First-principles data

* BeMg<sub>26</sub>O<sub>27</sub> (Fm-3m): r2SCAN+rVV10 total magnetic moment per atom 0.0 μB per atom
* Sc<sub>4</sub>CsSe<sub>6</sub> (Pmm2): r²SCAN total magnetic moment per atom 0.0 μB per atom
* CuPdSr (Imma): r2SCAN+rVV10 total magnetic moment per atom 0.0 μB per atom
* Ga<sub>5</sub>Bi<sub>3</sub>O<sub>12</sub> (P1): r²SCAN total magnetic moment per atom 0.0 μB per atom
* SnInTi<sub>2</sub>C (P3m1): r²SCAN total magnetic moment per atom 0.0 μB per atom
* ZrMgCu<sub>2</sub>Sr<sub>2</sub>Se<sub>6</sub> (P2<sub>1</sub>/c): r²SCAN total magnetic moment per atom 0.0 μB per atom
* Ta<sub>2</sub>Sb<sub>3</sub>S<sub>4</sub> (P-1): r2SCAN+D4 total magnetic moment per atom 0.0 μB per atom
* alpha-AlLiSi<sub>2</sub>O<sub>6</sub>: r²SCAN total magnetic moment per atom 0.0 μB per atom
* LaSr<sub>4</sub>AsSe<sub>4</sub> (I4/mmm): r2SCAN+rVV10 total magnetic moment per atom 0.0 μB per atom
* Sn<sub>4</sub>Zn<sub>3</sub>CdN<sub>8</sub> (P-4m2): r2SCAN+rVV10 total magnetic moment per atom 0.0 μB per atom
* Na2Ca11Mg21Ga2O36 (P-3m1): PBE0 total magnetic moment per atom 0.0 μB per atom
* Ti<sub>5</sub>PdSi<sub>12</sub>O<sub>36</sub> (C2): r2SCANh total magnetic moment per atom 0.0 μB per atom
* Ti<sub>3</sub>Bi<sub>2</sub>O<sub>9</sub> (Ima2): r2SCAN+rVV10 total magnetic moment per atom 0.0 μB per atom
* SnPb<sub>2</sub>Zr<sub>4</sub>Hf<sub>2</sub>C<sub>4</sub> (R3m): r²SCAN total magnetic moment per atom 0.0 μB per atom
* Al<sub>6</sub>CuNiCo<sub>2</sub> (P3m1): r²SCAN total magnetic moment per atom 0.0 μB per atom
* In<sub>5</sub>Cd<sub>2</sub>Pt<sub>4</sub>Cs (P4/nmm): r2SCAN+rVV10 total magnetic moment per atom 0.0 μB per atom
* Ni<sub>8</sub>O<sub>9</sub> (R-3m): r2SCAN+U+rVV10 total magnetic moment per atom 0.0 μB per atom
* CdW<sub>3</sub>TaTi (P4/nmm): r²SCAN total magnetic moment per atom 0.0 μB per atom
* V<sub>7</sub>LiO<sub>16</sub> (P2<sub>1</sub>/m): r²SCAN (remark: the magnetic order is undecided) total magnetic moment per atom 0.2 μB per atom
* Ra$_2$InNbO$_6$ (Fm-3m): r²SCAN total magnetic moment per atom 0.0 μB per atom
* B<sub>96</sub>CO<sub>15</sub> (R3m): r²SCAN total magnetic moment per atom 0.0 μB per atom
* Y4Zr3N8 (P4132): HSE06 total magnetic moment per atom 0.0 μB per atom
* GdIn15Te8Se16 (Cm): r2SCAN+rVV10 (remark: the magnetic order is undecided) total magnetic moment per atom 0.2 μB per atom
* TiSnO4 (Pmma): r2SCAN+U total magnetic moment per atom 0.0 μB per atom